At the r2SCAN+rVV10 level, the 180° domain wall on the (110) plane in tetragonal KNbO3 (-1% epitaxial strain, polar axis along the film normal) (remark: this method missed its lab check) shows a wall thickness 2ξ for a tanh profile of 3.0 Å.
According to r2SCAN, Al diffusing by the vacancy mechanism in Zr (P63/mmc, no. 194) (occupying the Zr lattice site, associated with a missing Zr atom) has an Al magnetic moment at the saddle point of 0.0 Bohr magnetons, a V_rel (saddle point) of -14.7 Å^3 and a shortest Al-Zr interatomic distance at the saddle point of 2.83 Å.
According to r2SCAN, an O atom (bonded to 1 In, 1 Ga and 1 Zn; to 1 In, 1 Ga and 2 Zn without the defect; 1.80 Å from the defect) at interstitial H (charge +1; as a hydroxyl; nearest metals In at 2.6 Å, In at 2.7 Å, In at 2.7 Å, Zn at 2.9 Å and Ga at 3.0 Å) in amorphous In-Ga-Zn-O (In:Ga:Zn = 3:1:2) (remark: not checked against measurements; a learned potential made the glass; the structure isn't a minimum in HSE06; without the cell's charged background, about 0.2 eV higher per unit of positive charge; with the core hole its sign may differ) has an initial-state ΔBE(O 1s) vs. the O mean in the defect-free film of 0.54 eV and an O 1s binding energy shift without final-state effects, relative to the same atom in the absence of the defect of -0.11 eV.
According to ωB97M-V//ωB97X-D3(BJ), the gas-phase protolysis AlH(CH3)2 + N2H4 → AlH(NH2NH)(CH3) + CH4 has a 298 K reaction enthalpy of -104.4 kJ mol⁻¹, a Gibbs free energy of reaction at 100 °C and 1 bar of -90.9 kJ mol⁻¹, a Gibbs free energy of reaction at 200 °C and 1 bar of -87.8 kJ mol⁻¹, a Gibbs free energy of reaction at 300 °C and 1 bar of -84.7 kJ mol⁻¹ and a Gibbs free energy of reaction at 400 °C and 1 bar of -81.8 kJ mol⁻¹.
According to r2SCAN ΔSCF on r2SCAN+rVV10 geometries, a Hf atom (in C3H11HfO6Ti; bonded to 4 O, and to 2 O of the surface) of the adsorbed product of the step Hf-O-H* + Ti(OMe)4 → Hf-O-Ti(OMe)3* + MeOH (earlier: HfCl4 binds at O-H and loses Cl as HCl, then H2O replaces the grafted group's Cl with OH, releasing HCl (three times)) on α-cristobalite SiO2(101) with 4.9 single silanols per nm² (coverage 0.61 per nm²) (remark: its lab check passed, but had no case like this; its calibration, in a metal, may not carry over; the product may have lower forms; less sure for a transition metal in a compound) has a Hf 4f7/2 binding energy (referenced to the vacuum level of the adsorbate-free surface, calibrated to one measured line) of 22.47 eV.
According to one-shot HSE06 on r2SCAN+rVV10 orbitals and geometries, a free-standing (11-20) film of 10 cation layers cut from wurtzite (P63mc) ZnO (at +2% biaxial strain, bare) (remark: not checked against measurements; the k-mesh can miss a band edge) has a VBM depth below the mean vacuum level of the two faces of 7.31 eV, an electron affinity χ (two-surface average) of 4.61 eV and a calculated VBM–CBM gap (counting any surface states) of 2.71 eV.
At the transition-state theory on r2SCAN+rVV10 level, the reaction HfCp(OMe)3 → C8H13HfO3* + H* (by C-H scission; HfCp(OMe)3 = (cyclopentadienyl)trimethoxohafnium) at a full inhibitor layer of butanethiol (bound by BuSH → C4H9* + S* + ½ H2; 2.7 per nm²) on clean W(110) (1.48 nm² supercell, gas pressure 10 Pa) (remark: not checked against measurements; assumes that the H is carried off; with estimated vibrations) shows a log10 of the net rate per site in s⁻¹ at 150 °C, ignoring competing reactions of -9.7, a log10 of the net rate per site in s⁻¹ at 250 °C, ignoring competing reactions of -9.3 and a log10 of the net rate per site in s⁻¹ at 350 °C, ignoring competing reactions of -8.9.
At the r2SCAN on r2SCAN+rVV10 geometries level, a C atom (bonded to 2 H and 2 C, and to Mo of the surface) of intact adsorbed butanal on clean Mo(110) (coverage 0.89 × 10¹⁴ cm⁻²) shows a Bader charge on C in the ground state of -0.06 e, a QTAIM charge of C in the presence of the core hole, including the hole's charge of -1.08 e and a Bader electron gain ΔN of the adsorbate in response to core ionization (overestimates the transferred charge) of 0.56.
At the r2SCAN-D4/SMD//B3LYP-D4 level, the aqueous cleavage of the Si-O bond of Si(CH3)-O at a corner of the cage Si4O6, whose other corners bear H (a cluster model of a low-k organosilicate) by H3PO4 (1 M etchant, 3 more waters treated explicitly, associative channel) (remark: this method missed its lab check) shows a largest free energy barrier at 25 °C measured from the reactants or any preceding minimum of 62.4 kJ mol⁻¹ and a log10 of the reaction rate per bond in 1/s from the Eyring equation at 25 °C with 1 M etchant of 1.9.
According to PBEsol, t-phase ZrO2 (P42/nmc) with 6.25% La (cation-site basis) and 1.56% compensating O vacancies (O-site basis) (epitaxially strained to the (111) plane of the polar phase at +1% biaxial strain, in its own lowest-energy orientation, single Zr30La2O63 SQS) (remark: not checked against measurements; the tetragonal cell is distorted, and is tetragonal only on average) has an average ion-clamped dielectric constant ε∞ of 5.49.
According to ωB97M-V//r2SCAN+rVV10, the vacancy left by removing a top In atom (originally bonded to 6 F) and 3 F on (01-12) surface of InF3 (surface area of 1.17 nm² per cell) (remark: not checked against measurements) has a change in energy once the other metal atoms can change sites of -0.25 eV.
According to scalar-relativistic LDA, an isolated pair of neutral C and Sn atoms (lowest electronic state found, relative to the separate atoms) (remark: not checked against measurements) has an interatomic potential energy U(r) at r = 0.45 Å of 857.1 eV, an interatomic potential energy U(r) at r = 0.5 Å of 638.5 eV, an interatomic potential energy U(r) at r = 0.6 Å of 357.8 eV, an interatomic potential energy U(r) at r = 0.7 Å of 206.1 eV, an interatomic potential energy U(r) at r = 0.8 Å of 123.0 eV and an interatomic potential energy U(r) at r = 0.9 Å of 75.36 eV.